Calculated properties

compound  symmetry  theory  remark  alloy formation enthalpy from the I41md parent compounds HfSe and HfTe [meV atom⁻¹]
ordered HfTe0.25Se0.75  #5  N12-SX  doubtful: it includes the strain energy of another functional's geometry  47.68